DFT results

Crystal  Symmetry  Method  Absorption of a small sphere in water (400 to 700 nm) [μm²/μm³]  Absorption of a small sphere in water (700 to 1350 nm) [μm²/μm³]
NbCrMnGa  F-43m  r2SCAN meta-GGA  6.7  2.5
tetragonal BaSrGa  I4mm  r²SCAN+rVV10  37  7.7
tetragonal ZrTi3Mo2  P4/mmm  r2SCAN meta-GGA  13  4.2
monoclinic IrPt3Ge4  Pm  r2SCAN meta-GGA  10  4.4
orthorhombic MgAg7Ga2Sn2  Cmmm  r2SCAN meta-GGA  13  2.8
YMg2Pd9  P4/mmm  r2SCAN meta-GGA  15  7.2
tetragonal VPt7  I4/mmm  r2SCAN meta-GGA  10  2.3
orthorhombic ScZrNi  Pnma  r2SCAN meta-GGA  13  5.0